First-principles data

Within r2SCAN, Li3YO3 (Pm-3m) is found to have an E_f of -2.50 eV atom⁻¹.
RaIr4B4 (P42/n) was studied in r2SCAN, where its E_f equals -0.34 eV atom⁻¹.
KCaAs (F-43m) was studied in r2SCAN+rVV10, where its volume per atom equals 32.5 Å³ per atom.
Mn4Si3S (R3) was studied in PBE, where its incompressibility equals 186 GPa.
Gd5Bi3 (P63/mcm) was studied in r2SCAN+rVV10, where its largest atomic magnetic moment equals 7.60 μB and its magnitude of the spin polarization at the Fermi level equals 21 %.
Within r2SCAN+U+rVV10, LiFeTiI6 (C2) is found to have a theoretical density of 4.88 g/cm³ and a ΔE vs. competing phases of -3 meV per atom.
Cs6HgBiF2 (Fm-3m) was studied in PBEsol, where its theoretical density equals 5.13 g/cm³ and its DOS at the Fermi level equals 0.52 per eV per atom.
Within r2SCAN, Sc6Co6Ni16Al (Fm-3m) is found to have a volume per atom of 12.9 Å³ per atom.
Within r2SCAN+rVV10, AgS2Cl6 (P-1) is found to have an E_f of -0.38 eV atom⁻¹.
Within PBE, Cr2PtZn (P4/mmm) is found to have a theoretical density of 10.74 g/cm³, a ΔE vs. competing phases of 110 meV per atom, a cohesive energy of the solid of 3.89 eV atom⁻¹ and a DOS at the Fermi level of 0.29 per eV per atom.
CaCu3V4O12 (Im-3) was studied in r2SCAN, where its total magnetic moment per atom equals 0.05 Bohr magnetons per atom.
NiFeN (P4/mmm) was studied in r2SCAN, where its volume per atom equals 9.7 Å³ per atom.
Within r2SCAN+D3, P2NHBr6 (P1) is found to have a theoretical density of 3.28 g/cm³.
Ta3CN (Cmcm) was studied in r2SCAN+rVV10, where its volume per atom equals 12.2 Å³ per atom.
Tl2HfCl2F4 (I4/mmm) was studied in r2SCAN+rVV10, where its volume per atom equals 20.7 Å³ per atom.
Within r2SCAN+rVV10, Sb3O4F (P2/c) is found to have a volume per atom of 15.9 Å³ per atom.
RaLaCuSe3 (Cmcm) was studied in HSE06, where its calculated smallest direct gap equals 2.30 eV.
TlCoPt3O8 (R-3m) was studied in r2SCAN+rVV10, where its theoretical density equals 8.04 g/cm³, its ΔE vs. competing phases equals 139 meV per atom and its cohesive energy of the solid equals 4.50 eV atom⁻¹.
Within r2SCANh, monoclinic aluminum orthoniobate is found to have a calculated smallest direct gap of 5.19 eV, a theoretical density of 4.37 g/cm³ and a ΔE vs. competing phases of -29 meV per atom.
Ti2TcFe (Fm-3m) was studied in r2SCAN, where its largest atomic magnetic moment equals 1.39 μB, its magnetisation μ_0M equals 0.10 T, its magnitude of the spin polarization at the Fermi level equals 40 % and its energetic preference for ferromagnetism over the lowest-lying alternative ordering equals 54 meV per magnetic atom.
Within r2SCAN, Fe4Pt (I4/m) is found to have an E_f of -0.17 eV atom⁻¹.
Within HSE06, NaZnAs (P4/nmm) is found to have a total magnetic moment per atom of 0.00 Bohr magnetons per atom.
Within r2SCAN, Sr2NiTeO6 (P-1) is found to have a theoretical density of 6.15 g/cm³, a ΔE vs. competing phases of -35 meV per atom and a cohesive energy of the solid of 4.89 eV atom⁻¹. Measurements on Sr2NiTeO6 (monoclinic distorted perovskite, C2/m) find a density of 6.15 g/cm³ (X-ray density, X-ray diffraction).
Within r2SCAN, TiTcSi (P4/nmm) is found to have a theoretical density of 6.38 g/cm³, a ΔE vs. competing phases of 384 meV per atom, a cohesive energy of the solid of 5.72 eV atom⁻¹ and a DOS at the Fermi level of 1.10 per eV per atom.